Relaxed structures from a DFT study of Li on Re's site at the I2 stacking fault on (0001) in Re (P63/mmc)

They can include metastable forms and reference structures, such as a clean host or a free molecule. Learned potentials proposed many of the starting structures, and made any amorphous part.

A guest at one site (LiRe143), relaxed in r2SCAN:
144
Lattice="8.2762 -4.7783 0 0 9.5565 0 -1.3794 -0.7964 26.7764" pbc="T T T"
Re 6.894 -2.384 0
Re 5.522 -0.005 0
Re 6.893 2.394 -0.002
Re 2.757 4.785 0
Re 5.52 4.773 -0.002
Re 1.382 7.163 0
Re 6.895 -3.982 2.202
Re 2.757 -1.594 2.204
Re 4.136 0.796 2.202
Re 6.895 0.795 2.209
Re -0.002 3.185 2.204
Re 2.757 3.183 2.202
Re 4.136 5.574 2.209
Re -0.001 7.962 2.202
Re 5.515 -1.594 2.265
Re 1.377 0.795 2.274
Re 5.516 3.185 2.266
Re 1.377 5.573 2.265
Re 4.127 -2.39 4.462
Re 6.903 -2.391 4.461
Re -0.007 -0.004 4.457
Re 2.77 -0.004 4.458
Re 5.516 0.012 4.459
Re 1.382 2.401 4.458
Re 4.136 2.388 4.464
Re 6.911 2.388 4.46
Re -0.006 4.769 4.462
Re 2.769 4.771 4.459
Re 5.523 4.791 4.46
Re 1.381 7.173 4.461
Re 5.518 -1.596 6.644
Re 1.377 0.795 6.598
Re 5.515 3.184 6.645
Re 1.377 5.577 6.644
Re 6.9 -3.984 6.731
Re 2.757 -1.589 6.73
Re 4.132 0.793 6.73
Re 6.894 0.796 6.703
Re 0.003 3.182 6.73
Re 2.752 3.182 6.73
Re 4.136 5.572 6.703
Re 0 7.968 6.731
Re 4.152 -2.389 8.908
Re 6.893 -2.385 8.92
Re 0.028 0.016 8.924
Re 2.732 0.018 8.921
Re 5.527 -0.008 8.909
Re 1.382 2.357 8.921
Re 4.146 2.394 8.917
Re 6.888 2.388 8.909
Re 0.007 4.79 8.908
Re 2.756 4.79 8.909
Re 5.512 4.771 8.909
Re 1.381 7.162 8.92
Re 6.874 -3.981 11.134
Re 2.766 -1.613 11.135
Re 4.161 0.799 11.133
Re 6.897 0.794 11.147
Re -0.014 3.202 11.135
Re 2.772 3.204 11.133
Re 4.136 5.576 11.147
Re -0.011 7.943 11.134
Re 5.524 -1.597 11.183
Li 1.381 0.797 11.202
Re 5.508 3.18 11.184
Re 1.379 5.582 11.183
Re 5.493 -3.175 13.386
Re 1.379 -0.817 13.408
Re 4.111 -0.779 13.357
Re 6.875 -0.783 13.387
Re -0.018 1.603 13.408
Re 2.777 1.604 13.411
Re 5.543 1.603 13.385
Re 1.381 3.949 13.357
Re 4.16 3.999 13.385
Re 6.925 3.998 13.356
Re -0.003 6.345 13.386
Re 2.759 6.346 13.387
Re 4.135 -2.386 15.602
Re 6.901 -2.394 15.609
Re -0.001 -0.001 15.616
Re 2.753 -0.002 15.629
Re 5.509 -0.003 15.613
Re 1.375 2.385 15.629
Re 4.128 2.383 15.598
Re 6.895 2.393 15.614
Re 0.001 4.774 15.602
Re 2.752 4.773 15.613
Re 5.52 4.775 15.614
Re 1.377 7.173 15.609
Re 5.516 -3.183 17.849
Re 1.38 -0.796 17.849
Re 6.899 -0.793 17.848
Re 0.001 1.593 17.849
Re 2.763 1.595 17.847
Re 5.518 1.596 17.848
Re 4.141 3.981 17.848
Re 0.001 6.368 17.849
Re 2.762 6.372 17.848
Re 4.143 -0.799 17.857
Re 1.379 3.988 17.857
Re 6.897 3.982 17.856
Re 4.135 -2.39 20.086
Re 6.893 -2.389 20.064
Re -0.003 -0.002 20.09
Re 2.757 -0.001 20.059
Re 5.516 0 20.062
Re 1.378 2.388 20.059
Re 4.14 2.39 20.09
Re 6.896 2.387 20.06
Re -0.002 4.776 20.086
Re 2.758 4.777 20.062
Re 5.516 4.779 20.06
Re 1.378 7.164 20.064
Re 5.522 -3.185 22.312
Re 1.386 -0.797 22.314
Re 4.141 -0.791 22.31
Re 6.895 -0.797 22.314
Re 0.003 1.599 22.314
Re 2.758 1.592 22.315
Re 5.525 1.593 22.313
Re 1.385 3.982 22.31
Re 4.142 3.988 22.313
Re 6.896 3.981 22.313
Re 0.003 6.375 22.312
Re 2.757 6.37 22.314
Re 4.136 -2.391 24.508
Re 6.895 -2.391 24.549
Re -0.002 -0.001 24.504
Re 5.515 -0.001 24.548
Re 4.136 2.388 24.507
Re -0.002 4.777 24.508
Re 2.756 4.777 24.548
Re 1.377 7.167 24.549
Re 2.757 -0.001 24.552
Re 1.377 2.388 24.552
Re 6.895 2.387 24.551
Re 5.515 4.778 24.551
Re 2.768 -3.18 26.773
Re -1.371 -0.791 26.772
Re 1.377 -0.791 26.774
Re 0.003 1.588 26.774
Re 2.766 1.597 26.773
Re -1.37 3.987 26.773

A guest at one site (LiRe143), relaxed in r2SCAN:
144
Lattice="8.2762 -4.7783 0 0 9.5565 0 -1.3794 -0.7964 26.7764" pbc="T T T"
Re 4.14 -2.389 0.029
Re 0.002 0.001 0.042
Re 4.139 2.39 0.029
Re 0.002 4.78 0.029
Re 6.885 -3.979 2.229
Re 2.752 -1.593 2.231
Re 5.524 -1.593 2.232
Re 1.386 0.8 2.228
Re 4.133 0.787 2.231
Re 6.888 0.801 2.23
Re -0.003 3.18 2.231
Re 2.748 3.186 2.231
Re 5.518 3.186 2.233
Re 1.383 5.58 2.232
Re 4.138 5.565 2.23
Re -0.003 7.952 2.229
Re 4.132 -2.384 4.429
Re 0.001 0 4.352
Re 4.146 2.394 4.429
Re 0.001 4.77 4.429
Re 6.899 -2.393 4.495
Re 2.755 0.003 4.495
Re 5.519 0.002 4.465
Re 1.38 2.385 4.495
Re 6.903 2.394 4.495
Re 2.761 4.778 4.465
Re 5.525 4.781 4.495
Re 1.377 7.171 4.495
Re 6.919 -3.996 6.703
Re 2.766 -1.597 6.701
Re 5.511 -1.595 6.685
Re 1.355 0.782 6.703
Re 4.139 0.8 6.686
Re 6.898 0.792 6.686
Re 0 3.194 6.701
Re 2.762 3.185 6.686
Re 5.507 3.18 6.699
Re 1.374 5.57 6.685
Re 4.135 5.578 6.686
Re -0.001 7.99 6.703
Re 4.13 -2.381 8.923
Re 6.865 -2.395 8.893
Re 2.773 0.036 8.893
Re 5.522 0.002 8.905
Re 1.418 2.383 8.893
Re 4.152 2.397 8.923
Re 6.923 2.366 8.892
Re 0.002 4.767 8.923
Re 2.762 4.781 8.905
Re 5.511 4.813 8.892
Re 1.358 7.142 8.893
Li 0.002 0.001 8.975
Re 2.735 -1.576 11.138
Re 0.002 3.156 11.138
Re 5.54 3.199 11.139
Re 6.883 -3.973 11.174
Re 5.501 -1.584 11.154
Re 1.396 0.806 11.175
Re 4.156 0.805 11.154
Re 6.896 0.778 11.153
Re 2.775 3.197 11.154
Re 1.379 5.556 11.154
Re 4.122 5.583 11.153
Re 0.001 7.947 11.174
Re 5.521 -3.187 13.363
Re 1.388 -0.8 13.399
Re 4.137 -0.799 13.367
Re 6.904 -0.797 13.354
Re 0.001 1.602 13.399
Re 2.757 1.592 13.353
Re 5.517 1.598 13.367
Re 1.376 3.982 13.367
Re 4.142 3.979 13.367
Re 6.89 3.978 13.382
Re 0.001 6.375 13.363
Re 2.762 6.377 13.354
Re 4.136 -2.393 15.629
Re 6.894 -2.388 15.623
Re -0.003 -0.002 15.63
Re 2.757 0.003 15.622
Re 5.517 -0.001 15.627
Re 1.381 2.386 15.622
Re 4.133 2.386 15.629
Re 6.896 2.391 15.621
Re -0.004 4.779 15.629
Re 2.757 4.779 15.627
Re 5.518 4.777 15.621
Re 1.379 7.164 15.623
Re 5.521 -3.186 17.832
Re 1.382 -0.796 17.832
Re 4.143 -0.796 17.833
Re 0.002 1.595 17.832
Re 5.517 1.593 17.83
Re 1.382 3.986 17.833
Re 4.138 3.981 17.83
Re 0.002 6.374 17.832
Re 6.899 -0.794 17.856
Re 2.759 1.593 17.859
Re 6.897 3.982 17.859
Re 2.762 6.372 17.856
Re 4.138 -2.388 20.08
Re 6.894 -2.394 20.081
Re 0.002 0.001 20.073
Re 2.756 -0.005 20.08
Re 5.512 0.001 20.08
Re 1.373 2.389 20.08
Re 4.141 2.391 20.08
Re 6.895 2.384 20.081
Re 0.001 4.778 20.08
Re 2.757 4.772 20.08
Re 5.512 4.779 20.081
Re 1.374 7.168 20.081
Re 5.519 -3.185 22.32
Re 1.381 -0.794 22.322
Re 4.14 -0.796 22.316
Re 6.899 -0.796 22.282
Re 0.003 1.593 22.322
Re 2.76 1.593 22.282
Re 5.519 1.594 22.32
Re 1.381 3.983 22.316
Re 4.14 3.983 22.32
Re 6.898 3.983 22.274
Re 0.001 6.372 22.32
Re 2.76 6.372 22.282
Re 4.13 -2.394 24.543
Re 6.894 -2.385 24.544
Re -0.008 -0.004 24.546
Re 2.756 0.003 24.542
Re 5.518 -0.005 24.543
Re 1.381 2.385 24.542
Re 4.128 2.383 24.545
Re 6.893 2.393 24.543
Re -0.008 4.774 24.543
Re 2.755 4.781 24.543
Re 5.519 4.773 24.543
Re 1.382 7.163 24.544
Re 5.52 -3.184 26.751
Re 1.382 -0.796 26.75
Re 4.14 -0.796 26.763
Re 0.002 1.595 26.75
Re 5.518 1.594 26.75
Re 1.381 3.983 26.763
Re 4.14 3.982 26.75
Re 0.003 6.372 26.751

A guest at one site (LiRe143), relaxed in r2SCAN:
144
Lattice="8.2762 -4.7783 0 0 9.5565 0 -1.3794 -0.7964 26.7764" pbc="T T T"
Re 6.902 -2.389 -0.003
Re 5.519 0.009 -0.002
Re 8.273 -0.004 0.001
Re 4.139 2.389 0.001
Re 6.907 2.389 -0.002
Re 2.767 4.775 -0.002
Re 5.522 4.787 -0.002
Re 1.382 7.172 -0.003
Re 4.133 7.167 0.001
Re 1.376 0.794 2.144
Re 5.52 -1.597 2.21
Re 6.895 0.795 2.24
Re 5.51 3.181 2.209
Re 1.377 5.579 2.21
Re 4.136 5.573 2.24
Re 6.898 -3.985 2.264
Re 2.756 -1.59 2.264
Re 4.132 0.793 2.265
Re 0.001 3.181 2.264
Re 2.753 3.182 2.265
Re -0.002 7.967 2.264
Re 4.146 -2.389 4.453
Re 6.895 -2.387 4.47
Re 0.019 0.011 4.461
Re 2.742 0.012 4.46
Re 5.523 -0.005 4.455
Re 1.382 2.369 4.46
Re 4.145 2.393 4.468
Re 6.892 2.389 4.454
Re 0.004 4.785 4.453
Re 2.758 4.785 4.455
Re 5.515 4.774 4.454
Re 1.38 7.165 4.47
Re 6.887 -4.018 6.684
Re 2.789 -1.584 6.684
Re 5.534 -1.605 6.7
Li 1.378 0.796 6.686
Re 4.142 0.76 6.684
Re 6.894 0.794 6.685
Re 0.023 3.208 6.684
Re 2.73 3.207 6.684
Re 5.495 3.173 6.701
Re 1.377 5.596 6.7
Re 4.135 5.573 6.685
Re -0.036 7.973 6.684
Re 4.146 -2.388 8.907
Re 6.907 -2.393 8.899
Re 0.013 0.008 8.906
Re 2.747 0.009 8.908
Re 5.524 -0.003 8.907
Re 1.382 2.375 8.908
Re 4.133 2.386 8.9
Re 6.893 2.388 8.907
Re 0.004 4.785 8.907
Re 2.759 4.786 8.907
Re 5.515 4.776 8.907
Re 1.381 7.178 8.899
Re 6.9 -3.984 11.131
Re 2.757 -1.588 11.131
Re 4.133 0.796 11.132
Re 0.003 3.182 11.131
Re 2.756 3.182 11.132
Re 0 7.967 11.131
Re 5.526 -1.598 11.152
Re 1.38 0.797 11.218
Re 6.897 0.797 11.155
Re 5.508 3.18 11.152
Re 1.379 5.585 11.152
Re 4.138 5.575 11.155
Re 5.518 -3.186 13.376
Re 1.379 -0.801 13.375
Re 4.139 -0.796 13.37
Re 6.899 -0.796 13.373
Re -0.004 1.594 13.375
Re 2.764 1.596 13.377
Re 5.517 1.592 13.375
Re 1.38 3.983 13.37
Re 4.137 3.982 13.375
Re 6.897 3.982 13.368
Re 0 6.372 13.376
Re 2.76 6.373 13.373
Re 4.136 -2.39 15.63
Re 6.892 -2.389 15.624
Re -0.002 -0.001 15.628
Re 2.757 -0.001 15.616
Re 5.515 -0.003 15.62
Re 1.378 2.388 15.616
Re 4.138 2.389 15.634
Re 6.894 2.389 15.619
Re -0.002 4.777 15.63
Re 2.755 4.778 15.62
Re 5.516 4.776 15.619
Re 1.378 7.163 15.624
Re 5.521 -3.186 17.842
Re 1.382 -0.796 17.843
Re 4.141 -0.793 17.842
Re 6.898 -0.796 17.845
Re 0.002 1.595 17.843
Re 2.759 1.593 17.845
Re 5.521 1.592 17.843
Re 1.383 3.982 17.842
Re 4.14 3.986 17.843
Re 6.897 3.982 17.845
Re 0.001 6.374 17.842
Re 2.76 6.372 17.845
Re 4.138 -2.391 20.065
Re 6.896 -2.391 20.09
Re -0.001 -0.001 20.06
Re 2.757 -0.001 20.09
Re 5.515 -0.002 20.085
Re 1.378 2.388 20.09
Re 4.137 2.389 20.065
Re 6.895 2.388 20.09
Re -0.002 4.779 20.065
Re 2.756 4.777 20.085
Re 5.515 4.777 20.09
Re 1.377 7.168 20.09
Re 5.517 -3.182 22.312
Re 1.379 -0.792 22.308
Re 4.142 -0.799 22.311
Re 6.903 -0.792 22.308
Re 0.004 1.591 22.308
Re 2.765 1.596 22.308
Re 5.516 1.596 22.31
Re 1.379 3.986 22.311
Re 4.14 3.979 22.31
Re 6.903 3.985 22.308
Re 0.003 6.369 22.312
Re 2.765 6.375 22.308
Re 6.894 -2.391 24.531
Re 2.757 0 24.53
Re 5.515 -0.002 24.537
Re 1.378 2.387 24.53
Re 6.894 2.387 24.53
Re 2.756 4.778 24.537
Re 5.514 4.777 24.53
Re 1.376 7.166 24.531
Re 4.135 -2.391 24.571
Re -0.003 -0.002 24.585
Re 4.135 2.388 24.57
Re -0.003 4.777 24.571
Re 1.389 -0.798 26.771
Re 0.004 1.602 26.771
Re 6.894 3.98 26.773

A guest at one site (LiRe143), relaxed in r2SCAN:
144
Lattice="8.2762 -4.7783 0 0 9.5565 0 -1.3794 -0.7964 26.7764" pbc="T T T"
Re 6.9 -2.388 0.007
Re 0.017 0.01 0.001
Re 2.746 0.012 0.001
Re 1.383 2.372 0.001
Re 4.143 2.392 0.005
Re 1.382 7.169 0.007
Re 6.887 -4.021 2.226
Re 2.788 -1.58 2.228
Re 5.533 -1.605 2.225
Li 1.377 0.795 2.221
Re 4.141 0.758 2.227
Re 6.895 0.793 2.228
Re 0.026 3.204 2.228
Re 2.727 3.207 2.227
Re 5.495 3.172 2.225
Re 1.376 5.594 2.225
Re 4.134 5.575 2.228
Re -0.039 7.975 2.226
Re 6.899 -2.389 4.444
Re 0.02 0.012 4.446
Re 2.741 0.013 4.448
Re 1.381 2.367 4.448
Re 4.141 2.391 4.445
Re 1.38 7.17 4.444
Re 4.145 -2.387 4.456
Re 5.522 -0.005 4.456
Re 6.893 2.389 4.455
Re 0.005 4.783 4.456
Re 2.757 4.784 4.456
Re 5.516 4.775 4.455
Re 6.898 -3.987 6.656
Re 2.757 -1.59 6.656
Re 5.522 -1.597 6.696
Re 4.132 0.792 6.657
Re 6.896 0.795 6.681
Re 0.001 3.183 6.656
Re 2.752 3.183 6.657
Re 5.508 3.18 6.697
Re 1.378 5.581 6.696
Re 4.136 5.574 6.681
Re -0.004 7.967 6.656
Re 1.377 0.795 6.774
Re 4.136 -2.389 8.904
Re 6.9 -2.388 8.902
Re -0.004 -0.002 8.908
Re 2.767 -0.002 8.908
Re 5.518 0.006 8.903
Re 1.381 2.397 8.908
Re 4.139 2.39 8.903
Re 6.904 2.389 8.903
Re -0.001 4.776 8.904
Re 2.764 4.775 8.903
Re 5.521 4.784 8.903
Re 1.382 7.17 8.902
Re 5.516 -1.591 11.138
Re 1.38 0.796 11.124
Re 5.518 3.186 11.138
Re 1.38 5.573 11.138
Re 6.894 -3.982 11.164
Re 2.759 -1.593 11.166
Re 4.14 0.798 11.164
Re 6.897 0.795 11.155
Re 0 3.186 11.166
Re 2.761 3.186 11.164
Re 4.137 5.576 11.155
Re -0.002 7.962 11.164
Re 5.516 -3.182 13.374
Re 1.379 -0.794 13.375
Re 4.141 -0.796 13.377
Re 6.895 -0.798 13.376
Re 0.002 1.591 13.375
Re 2.759 1.593 13.377
Re 5.52 1.595 13.375
Re 1.381 3.984 13.377
Re 4.142 3.983 13.375
Re 6.894 3.98 13.379
Re 0.002 6.369 13.374
Re 2.756 6.371 13.376
Re 4.136 -2.391 15.622
Re 6.897 -2.391 15.631
Re -0.002 -0.001 15.617
Re 2.758 -0.002 15.633
Re 5.516 0 15.628
Re 1.377 2.389 15.633
Re 4.135 2.388 15.621
Re 6.896 2.388 15.632
Re -0.003 4.778 15.622
Re 2.758 4.777 15.628
Re 5.515 4.778 15.632
Re 1.377 7.168 15.631
Re 5.518 -3.183 17.849
Re 1.38 -0.793 17.846
Re 4.142 -0.797 17.847
Re 6.901 -0.794 17.845
Re 0.003 1.592 17.846
Re 2.762 1.595 17.845
Re 5.517 1.595 17.847
Re 1.38 3.986 17.847
Re 4.14 3.981 17.847
Re 6.899 3.983 17.844
Re 0.003 6.37 17.849
Re 2.763 6.373 17.845
Re 4.136 -2.39 20.099
Re 6.895 -2.391 20.075
Re -0.002 -0.001 20.115
Re 2.759 0 20.074
Re 5.517 -0.001 20.082
Re 1.379 2.389 20.074
Re 4.136 2.388 20.099
Re 6.895 2.388 20.074
Re -0.002 4.777 20.099
Re 2.757 4.778 20.082
Re 5.515 4.777 20.074
Re 1.377 7.166 20.075
Re 5.521 -3.184 22.312
Re 1.387 -0.797 22.309
Re 4.139 -0.79 22.313
Re 6.896 -0.799 22.315
Re 0.004 1.599 22.309
Re 2.761 1.594 22.315
Re 5.526 1.594 22.313
Re 1.386 3.98 22.313
Re 4.143 3.989 22.313
Re 6.895 3.981 22.312
Re 0.003 6.373 22.312
Re 2.756 6.372 22.315
Re 4.14 -2.393 24.536
Re -0.002 -0.001 24.469
Re 5.515 -0.001 24.549
Re 4.13 2.384 24.535
Re -0.002 4.782 24.536
Re 2.756 4.777 24.549
Re 6.897 -2.394 24.573
Re 2.751 -0.004 24.574
Re 1.373 2.385 24.574
Re 6.894 2.392 24.574
Re 5.519 4.775 24.574
Re 1.375 7.17 24.573
Re 2.766 -3.185 26.767
Re 4.145 -0.8 26.769
Re 5.515 1.592 26.77
Re -1.375 3.988 26.767
Re 1.38 3.989 26.769
Re 4.136 3.98 26.77

A guest at one site (LiRe143), relaxed in r2SCAN:
144
Lattice="8.2762 -4.7783 0 0 9.5565 0 -1.3794 -0.7964 26.7764" pbc="T T T"
Re 4.125 -2.377 -0.001
Li 0.003 0.002 0.001
Re 4.161 2.402 0
Re 0.004 4.76 -0.001
Re 6.91 -3.993 2.222
Re 2.755 -1.594 2.213
Re 5.511 -1.593 2.229
Re 1.363 0.787 2.221
Re 4.141 0.798 2.227
Re 6.897 0.79 2.228
Re -0.002 3.183 2.213
Re 2.761 3.187 2.227
Re 5.514 3.183 2.216
Re 1.376 5.569 2.229
Re 4.133 5.578 2.228
Re -0.003 7.981 2.222
Re 6.901 -2.392 4.426
Re 2.756 0.003 4.425
Re 5.519 0.001 4.449
Re 1.381 2.385 4.425
Re 6.902 2.393 4.426
Re 2.76 4.779 4.449
Re 5.524 4.781 4.426
Re 1.379 7.172 4.426
Re 4.135 -2.386 4.456
Re 0 0 4.522
Re 4.145 2.393 4.457
Re 0.001 4.774 4.456
Re 6.891 -3.981 6.689
Re 2.757 -1.595 6.687
Re 5.519 -1.594 6.683
Re 1.381 0.797 6.687
Re 4.134 0.791 6.685
Re 6.892 0.799 6.685
Re -0.002 3.185 6.687
Re 2.752 3.185 6.685
Re 5.514 3.184 6.685
Re 1.379 5.577 6.683
Re 4.138 5.569 6.685
Re -0.002 7.959 6.689
Re 4.14 -2.388 8.895
Re 6.899 -2.387 8.909
Re 0.001 0.001 8.882
Re 2.761 0.001 8.91
Re 5.519 0 8.904
Re 1.381 2.391 8.91
Re 4.14 2.39 8.894
Re 6.897 2.39 8.911
Re 0.002 4.779 8.895
Re 2.76 4.78 8.904
Re 5.518 4.778 8.911
Re 1.383 7.168 8.909
Re 6.897 -3.981 11.156
Re 2.759 -1.592 11.154
Re 5.516 -1.595 11.157
Re 1.379 0.796 11.158
Re 4.139 0.795 11.156
Re 6.896 0.796 11.157
Re 0.001 3.185 11.154
Re 2.758 3.187 11.156
Re 5.513 3.183 11.155
Re 1.376 5.574 11.157
Re 4.138 5.574 11.157
Re 0 7.963 11.156
Re 5.519 -3.188 13.384
Re 1.38 -0.796 13.385
Re 4.138 -0.797 13.38
Re 6.897 -0.797 13.366
Re 0.001 1.593 13.385
Re 2.759 1.593 13.367
Re 5.518 1.593 13.384
Re 1.379 3.982 13.38
Re 4.138 3.982 13.384
Re 6.895 3.981 13.359
Re -0.001 6.373 13.384
Re 2.758 6.372 13.366
Re 4.134 -2.392 15.628
Re 6.894 -2.387 15.629
Re -0.004 -0.002 15.629
Re 2.756 0.002 15.628
Re 5.517 -0.003 15.628
Re 1.38 2.386 15.628
Re 4.131 2.385 15.629
Re 6.894 2.391 15.628
Re -0.005 4.776 15.628
Re 2.756 4.78 15.628
Re 5.518 4.775 15.628
Re 1.38 7.164 15.629
Re 5.521 -3.184 17.834
Re 1.382 -0.795 17.834
Re 4.14 -0.796 17.845
Re 0.002 1.594 17.834
Re 5.518 1.594 17.834
Re 1.38 3.983 17.845
Re 4.139 3.982 17.834
Re 0.003 6.373 17.834
Re 6.898 -0.796 17.87
Re 2.76 1.594 17.869
Re 6.898 3.983 17.887
Re 2.76 6.372 17.87
Re 4.142 -2.389 20.086
Re 6.894 -2.393 20.086
Re 0.005 0.003 20.084
Re 2.754 -0.008 20.086
Re 5.511 0.004 20.085
Re 1.37 2.389 20.086
Re 4.139 2.389 20.088
Re 6.894 2.381 20.082
Re 0.002 4.782 20.086
Re 2.759 4.77 20.085
Re 5.509 4.78 20.082
Re 1.374 7.167 20.086
Re 6.899 3.983 22.221
Re 5.521 -3.188 22.345
Re 1.378 -0.791 22.345
Re 4.14 -0.795 22.319
Re 6.898 -0.802 22.295
Re 0.004 1.589 22.345
Re 2.768 1.598 22.295
Re 5.525 1.596 22.344
Re 1.381 3.983 22.319
Re 4.145 3.987 22.344
Re 0 6.375 22.345
Re 2.754 6.375 22.295
Re 4.13 -2.392 24.54
Re 2.76 0.003 24.543
Re 5.519 -0.006 24.542
Re 1.383 2.389 24.543
Re -0.006 4.773 24.54
Re 2.754 4.783 24.542
Re 6.895 -2.39 24.554
Re -0.02 -0.012 24.552
Re 4.132 2.385 24.551
Re 6.893 2.411 24.551
Re 5.534 4.765 24.551
Re 1.378 7.166 24.554
Re 5.49 -3.198 26.767
Re 1.388 -0.756 26.768
Re 4.143 -0.796 26.768
Re 0.039 1.58 26.768
Re 5.551 1.573 26.768
Re 1.382 3.986 26.768
Re 4.138 4.021 26.768
Re -0.025 6.354 26.767
